Simulation summary

| Crystal | System | Method | Remark | Result |
|---|---|---|---|---|
| bare (0001) surface of α-Al2O3 | surface Al atom (bonded to 5 O; 1.5 Å below the adsorbate-free surface's top heavy atom) beside intact adsorbed hexafluoroacetylacetone (enol), at a coverage of 0.73/nm² | r2SCAN ΔSCF on r2SCAN+rVV10 geometries | its lab check passed, but had no case like this; at best metastable, as a reacted form is lower; a bond of the surface opens | core-level Al 2p3/2 binding-energy shift (relative to the substrate's own line) 0.28 eV; initial-state part of the Al 2p3/2 shift (relative to the substrate's own line) 0.15 eV; final-state (screening) part of the Al 2p3/2 shift (relative to the substrate's own line) 0.13 eV |
| clean RuAl(110) slab | Al atom (bonded to 2 C, and to 2 Ru of the surface) of intact adsorbed AlHMe2, at a coverage of 1.00/nm² | r2SCAN ΔSCF on r2SCAN+rVV10 geometries | not checked against measurements; partly dissociated, with a bond stretched by over 18%; at best metastable, as a reacted form is lower | core-level Al 2p3/2 binding-energy shift (relative to Al bonded to H and 2 C in gaseous AlHMe2, after adding the adsorbate-free surface's work function) -3.25 eV; initial-state part of the Al 2p3/2 shift (relative to Al bonded to H and 2 C in gaseous AlHMe2, after adding the adsorbate-free surface's work function) -0.12 eV; final-state (screening) part of the Al 2p3/2 shift (relative to Al bonded to H and 2 C in gaseous AlHMe2, after adding the adsorbate-free surface's work function) -3.13 eV |